Calculated properties

niobium carbide (NbC) (P-6m2) (on the lattice of NbN) was studied in PBEsol, where its ⟨dNN⟩ equals 2.215 Å and its ⟨dNN⟩ (C site, 6-fold coordination) equals 2.215 Å.
Within PBEsol, BaPb2As2 (P-3m1) (on the lattice of BaCd2As2) is found to have a ⟨dNN⟩ of 2.898 Å and a ⟨dNN⟩ (Pb site, 4-fold coordination) of 2.959 Å.
InGa2PSb2 (I-4m2) (on the lattice of InGa2PAs2) was studied in r²SCAN, where its ⟨dNN⟩ equals 2.441 Å and its ⟨dNN⟩ (Sb site, 4-fold coordination) equals 2.571 Å.
Within PBEsol, α-ThSi2-type lanthanum disilicide (I4_1/amd) (on the lattice of SrSi2) is found to have a ⟨dNN⟩ of 2.617 Å and a ⟨dNN⟩ (La site, 12-fold coordination) of 3.261 Å.
lithium bismuthide (Li3Bi) (Fm-3m) (on the lattice of Li3Sb) was studied in PBEsol, where its ⟨dNN⟩ equals 2.811 Å and its ⟨dNN⟩ (Bi site, 8-fold coordination) equals 2.811 Å.
Within PBEsol, Al (Fm-3m) (+1% biaxial strain in the (110) plane, other dimensions held) is found to have a ⟨dNN⟩ of 2.838 Å, a shortest Al–neighbor distance in the first coordination shell of 2.838 Å and a d_max from Al to its first coordination shell of 2.866 Å.
Within PBEsol, AlBAs2 (P-4m2) (+2% biaxial strain in the (001) plane, other dimensions held) is found to have a ⟨dNN⟩ of 2.243 Å, a shortest Al–neighbor distance in the first coordination shell of 2.427 Å and a d_max from Al to its first coordination shell of 2.427 Å.
Within PBEsol, TaRhAl2 (P4/mmm) (on the lattice of TaRhCo2) is found to have a ⟨dNN⟩ of 2.599 Å and a ⟨dNN⟩ (Al site, 12-fold coordination) of 2.606 Å.
Within PBEsol, AgPt (P-3m1) (on the lattice of AgAl) is found to have a ⟨dNN⟩ of 2.778 Å and a ⟨dNN⟩ (Pt site, 12-fold coordination) of 2.841 Å.
Within PBEsol, aluminum arsenide (AlAs) (on the lattice of GaAs) is found to have a ⟨dNN⟩ of 2.464 Å and a ⟨dNN⟩ (Al site, 4-fold coordination) of 2.464 Å.
Within PBEsol, ScAlN2 (P4/mmm) (+3.6% uniaxial strain along [110], other dimensions held) is found to have a ⟨dNN⟩ of 2.145 Å, a shortest Al–neighbor distance in the first coordination shell of 2.145 Å and a d_max from Al to its first coordination shell of 2.223 Å.
Within PBEsol, V3Ge (Pm-3n) (on the lattice of V3Sn) is found to have a ⟨dNN⟩ of 2.522 Å and a ⟨dNN⟩ (Ge site, 12-fold coordination) of 2.739 Å.
Within PBEsol, PbCN2 (R-3m) (on the lattice of CaCN2) is found to have a ⟨dNN⟩ of 1.531 Å and a ⟨dNN⟩ (Pb site, 6-fold coordination) of 2.451 Å.
Within PBEsol, beryllium carbide (Be2C) (Fm-3m) (+3% biaxial strain in the (001) plane, other dimensions held) is found to have a ⟨dNN⟩ of 1.906 Å, a shortest Be–neighbor distance in the first coordination shell of 1.906 Å and a d_max from Be to its first coordination shell of 1.906 Å.
Within PBEsol, sodium indate (NaInO2) (R-3m) (+1% uniaxial strain along [0001], other dimensions held) is found to have a ⟨dNN⟩ of 2.273 Å, a shortest In–neighbor distance in the first coordination shell of 2.213 Å and a d_max from In to its first coordination shell of 2.213 Å.
AsB3N4 (P-43m) (on the lattice of InB3N4) was studied in PBEsol, where its ⟨dNN⟩ equals 1.706 Å and its ⟨dNN⟩ (As site, 4-fold coordination) equals 1.960 Å.